Computed values

1. tetragonal AuRb5Br4 in I4/mmm: r²SCAN+rVV10 Bader volume averaged over Rb sites 29.6 Å^3, Bader volume averaged over Au sites 52.2 Å^3, Bader volume averaged over Br sites 49.0 Å^3
2. orthorhombic Al3PdRu2 in Cmmm: r2SCAN absorptive part of the interband relative permittivity at 3 eV 12, absorptive part of the interband relative permittivity at 5 eV 6.0
3. orthorhombic YFe2CmO6 in Pmc21: r²SCAN+U ΔHf -2.79 eV atom⁻¹
4. orthorhombic EuK2F6 in Immm: r²SCAN shifted to the HSE06 gap RI (long-wavelength limit) 1.84, electronic part of the relative permittivity (εel) 3.40, optical constant n at 589 nm 1.81, Δn (long-wavelength limit) 0.121, double refraction for 589 nm light 1.836, direct absorption onset at α = 1 μm⁻¹ 1.12 eV
5. cubic MoNaK2F6 in Fm-3m: r²SCAN+U ΔHf -3.01 eV atom⁻¹
6. orthorhombic PtNbGe in Pnma: r2SCAN unscreened plasma energy of the conduction electrons 2.73 eV, lowest of the three principal unscreened plasma energies 2.62 eV, energy of the lowest plasmon mode 21.34 eV, fraction of incident sunlight absorbed by an opaque specimen 47 %, T_vis of a 10 nm film 20 %, hyperbolic bandwidth 0.00 eV
7. cubic SnNiGe in F-43m: r2SCAN electronic density of states N(EF) with SO coupling 0.35 per eV per atom
8. tetragonal Zn3Pt4Ni in I4/mmm: r2SCAN density of electronic states at εF 0.32 per eV per atom
9. tetragonal ThCaH4 in P4/mmm: r2SCAN electronic density of states N(EF) with SO coupling 0.24 per eV per atom
10. monoclinic KCsGeSe2S in C2/m: HSE06 calculated E_gap 2.81 eV
11. triclinic C17H12BrF5N2 in P1: r²SCAN+rVV10 energy above the convex hull 337 meV per atom, cohesive energy 5.01 eV atom⁻¹, calculated density 1.82 g/cm^3
12. K3Cu2CoF9 in P4/mmm: r²SCAN+U atomic volume 13.1 Å³ per atom
13. Na2CuF6 in P21/c: r2SCAN atomic volume 12.7 Å³ per atom
14. tetragonal GdPoCl in P4/nmm: r²SCAN+rVV10 ΔHf -1.94 eV atom⁻¹
15. 2H-WTe2 in P63/mmc: r²SCAN+rVV10 zz component of the W electric-field-gradient tensor in its principal axis system -19.9 ×10²¹ V/m², W-site field-gradient asymmetry parameter 0.00, zz component of the Te electric-field-gradient tensor in its principal axis system -16.8 ×10²¹ V/m², Te-site field-gradient asymmetry parameter 0.00
16. CoCu in R-3m: r2SCAN first-neighbor distance r(Co–Co) 2.45 Å, first-neighbor distance r(Cu–Cu) 2.50 Å
17. trigonal La3Se2S in P-3m1: r²SCAN+rVV10 absorptive part of the interband relative permittivity at 3 eV 1.8, absorptive part of the interband relative permittivity at 5 eV 6.2
18. orthorhombic Ru2BiYO7 in Imma: r2SCAN largest sphere-integrated spin magnetic moment 1.11 μ_B, min E(other magnetic orders) − min E(altermagnetic orders) -2.2 meV per magnetic atom
19. monoclinic ZnNaSbS3 in P21/m: r²SCAN+rVV10 DOS effective mass md* of the conduction band 0.65 m_e, conduction band effective density of states Nc at 300 K 1.3e+19 cm⁻³, energy separation to the next conduction band 0.52 eV, hole effective mass 1.3 m_e, density of states effective mass of holes 2.5 m_e, 300 K effective density of valence-band states NV 1e+20 cm⁻³
20. LaMnAl11 in C2/m: r2SCAN compression modulus 83 GPa
21. tetragonal Au3Sc in I4/mmm: r2SCAN ρλ figure of merit along the worst transport axis 16.3 ×10⁻¹⁶ Ω m²
22. orthorhombic AuCs2H in Cmcm: r²SCAN+rVV10 shifted to the HSE06 gap RI (long-wavelength limit) 2.38, electronic part of the relative permittivity (εel) 5.67, optical constant n at 589 nm 2.44, Δn (long-wavelength limit) 0.528, double refraction for 589 nm light 0.384, direct absorption onset at α = 1 μm⁻¹ 1.34 eV
23. Ca8Rh3Ag2 in Cmmm: r2SCAN ΔHf -0.26 eV atom⁻¹
24. Ba2NiPdIn4 in Amm2: r2SCAN 11 component of the elastic stiffness tensor in Voigt notation 85.4 GPa, 12 component of the elastic stiffness tensor in Voigt notation 44.5 GPa, 13 component of the elastic stiffness tensor in Voigt notation 28.2 GPa, 22 component of the elastic stiffness tensor in Voigt notation 89.5 GPa, 23 component of the elastic stiffness tensor in Voigt notation 35.2 GPa, 33 component of the elastic stiffness tensor in Voigt notation 48.9 GPa
25. orthorhombic Lu2GeO5 in Pnma: r²SCAN shifted to the HSE06 gap direct absorption onset at α = 1 μm⁻¹ 5.63 eV, calculated absorption onset relative to the band gap 0.37 eV, direct absorption onset at α = 10 μm⁻¹ 6.53 eV, α_direct at λ = 589 nm 0.00 per μm, photovoltaic efficiency limit of a 0.5 μm film from direct optical transitions 0.0 %
26. tetragonal AuAgMg2 in P4/mmm: r2SCAN shortest Mg–Ag distance 2.84 Å, shortest Mg–Au distance 2.84 Å
27. tetragonal PtBa2O4 in I4/mmm: r2SCAN magnetization 0.019 T, spin polarisation at the Fermi level -1 %
28. monoclinic Pt3Pd4V2 in C2/m: r2SCAN Bader volume averaged over V sites 9.6 Å^3, Bader volume averaged over Pd sites 15.0 Å^3, Bader volume averaged over Pt sites 17.4 Å^3
29. monoclinic Cu4Y3Si2 in C2/m: r2SCAN zz component of the Si electric-field-gradient tensor in its principal axis system 1.40 ×10²¹ V/m², Si-site field-gradient asymmetry parameter 0.48
30. La2PS in P4/mmm: r²SCAN+rVV10 real permittivity ε′ at 633 nm 4.8, imaginary part of the dielectric function at 633 nm 2.8
31. monoclinic MnLiNaO3 in C2/m: r²SCAN+U shortest Mn–O distance 1.90 Å, shortest Li–O distance 1.98 Å, shortest Na–O distance 2.20 Å
32. tetragonal Zn4AuCa2Ge3 in P-4m2: r2SCAN germanium 4p occupation number per atom 4.0, centroid of the occupied Ge 4p PDOS (EF = 0) -3.01 eV